Computed values

| crystal | space group | case | functional | remark | result |
|---|---|---|---|---|---|
| C6Cl4S4 | No. 14 | -1.2% uniaxial strain along [001] | r2SCAN+D3(BJ) | - | hole effective mass (harmonic mean over directions) 2.963 m_e; strain energy -0.002 meV/atom; tension-positive uniaxial stress -0.035 GPa |
| MoH3F3 | No. 160 | at 4 GPa | r2SCAN+D3(BJ) | - | hole effective mass (harmonic mean over directions) 1.568 m_e |
| barium stannate | No. 11 | - | DFT (PBEsol) | doubtful | hole effective mass (harmonic mean over directions) 3.802 m_e |
| Sc2In2N3F3 | C2 | - | LAK | doubtful | hole effective mass (harmonic mean over directions) 2.835 m_e |
| NiAs-type MgTe | P63/mmc | +4.5% biaxial strain in the (0001) plane, other dimensions held | r2SCAN meta-GGA | - | hole effective mass (harmonic mean over directions) 0.309 m_e; strain energy 37.10 meV/atom; avg. in-plane stress (+ = tension) 4.574 GPa |
| PbMg4S3Se2 | No. 107 | - | r2SCAN-L | - | hole effective mass (harmonic mean over directions) 1.061 m_e |
| InGaAl3Sb5 | R3m | -1.5% biaxial strain in the (0001) plane | DFT (PBEsol) | doubtful: the gap is so narrow that the bands may be inverted | hole effective mass (harmonic mean over directions) 0.115 m_e |
| C7H9NO2S | No. 1 | at 2 GPa | rev-vdW-DF2 | doubtful | hole effective mass (harmonic mean over directions) 2.553 m_e |
| C5F3BrOS | P21/c | - | DFT-LDA | - | hole effective mass (harmonic mean over directions) 3.409 m_e |
| SrSnTeO6 | No. 149 | - | r2SCAN meta-GGA | - | hole effective mass (harmonic mean over directions) 4.266 m_e; Hill shear modulus 48.68 GPa; aggregate Young's modulus Y (VRH) 125.8 GPa; elastic stiffness c11 230.1 GPa; elastic stiffness c12 110.1 GPa |
| KAuS2 | Cmcm | - | r2SCAN meta-GGA | - | hole effective mass (harmonic mean over directions) 1.232 m_e |
| AgCdAlTe3 | No. 8 | +0.8% biaxial strain in the (001) plane | DFT (PBEsol) | doubtful | hole effective mass (harmonic mean over directions) 0.164 m_e |
| NaYIn2Br6 | No. 146 | - | WC | - | hole effective mass (harmonic mean over directions) 5.070 m_e |
| NaCuCdS2 | P3m1 | at 1.5 GPa | HSE06 hybrid DFT | doubtful | hole effective mass (harmonic mean over directions) 0.417 m_e |
| C6Al2Cl10N2S4 | P-1 | - | DFT-LDA | - | hole effective mass (harmonic mean over directions) 2.332 m_e |
| Cs2SiCl5Br | No. 107 | - | DFT (PBEsol) | - | hole effective mass (harmonic mean over directions) 1.434 m_e; Hill shear modulus 6.39 GPa; aggregate Young's modulus Y (VRH) 16.23 GPa; elastic stiffness c11 22.26 GPa; elastic stiffness c12 5.95 GPa |